Calculated properties

We ran ωB97M-V/SMD//B3LYP-D4 with no outer waters on aqueous [Zr(OH)5(H2O)]⁻ (distorted octahedral, singlet) and found that its smallest Zr–O(hydroxide) Wiberg bond index (WBI) is 0.64, its highest Wiberg bond index (WBI) between Zr and a hydroxide ligand is 0.76 and its Zr–O(water) Wiberg bond order is 0.23.